Task: estimate the GGA-PBEsol result for Co3Ag (space group Imm2, #44).
Answer: calculated bandgap energy 0.00 eV

Task: estimate the HSE06@PBE result for CsLiS2 (space group P3m1, #156).
Answer: calculated bandgap energy 1.99 eV

Task: estimate the PBE+D3(BJ) result for ScNbN2I2 (space group P-6m2, #187) (-1.5% axial strain along [0001] at fixed cross-section).
Answer: calculated bandgap energy 0.00 eV

Q: What does HSE03 give for strontium titanate (space group Imma, #74)?
A: The calculated bandgap energy is 3.15 eV.
Experiment gives SrTiO3 (perovskite) a band gap of 3.2 eV (approximate value).

Q: What does GW (G₀W₀@PBE) give for RbLiSe (space group F-43m, #216)?
A: The calculated bandgap energy is 3.48 eV.

Q: What does HSE06 hybrid DFT give for Na3AsP2H18 (space group P-3m1, #164) (-0.75% biaxial strain parallel to (10-10))?
A: The calculated bandgap energy is 0.91 eV.

Q: What does r2SCAN meta-GGA give for pyrite-type platinum diantimonide (space group Pa-3, #205)?
A: The calculated bandgap energy is 0.00 eV.
Experimentally, it has a band gap of 0.11 eV (pyrite).

Q: What does HSE06@PBE give for KAgBr2 (space group P-3m1)?
A: The calculated bandgap energy is 3.58 eV.

Task: estimate the revPBE result for 3R-niobium disulfide.
Answer: calculated bandgap energy 0.00 eV
Experiment gives NbS2 (phase not stated) a band gap of 0 eV (a metal, no gap).

Q: What does PBE0 give for Co2GeSi (space group P21, #4) (ε_[010] = +1%, uniaxial) (remark: doubtful: the step to a band edge, which was taken from another method's bands, may not hold here)?
A: The calculated bandgap energy is 0.66 eV.

Q: What does HSE06 hybrid DFT give for hafnium silicate (space group P-4m2, #115) (at p = 20 GPa)?
A: The calculated bandgap energy is 4.08 eV.
Experimentally, HfSiO4 (amorphous) at ambient pressure has a band gap of 6.0 eV.

Task: estimate the revTPSS result for MnGa2PbO6 (space group P-6m2, #187).
Answer: calculated bandgap energy 0.00 eV

Q: What does revTPSS give for Li2TaAsO6 (space group R-3, #148) (in the unit cell of Li2TaNbO6)?
A: The calculated bandgap energy is 2.17 eV.

Q: What does LDA (VWN) give for InAlPSb (space group Pmm2, #25) (-2% biaxial strain parallel to (001)) (remark: doubtful: the gap is so narrow that the bands may be crossed or inverted)?
A: The calculated bandgap energy is 0.06 eV.

Q: What does GGA-PBEsol give for AgLiH2O2 (space group Pm, #6)?
A: The calculated bandgap energy is 0.00 eV.

Task: estimate the DFT-LDA result for TlAgI2 (space group P4/mmm, #123) (remark: doubtful: the gap is so narrow that the bands may be crossed or inverted).
Answer: calculated bandgap energy 0.12 eV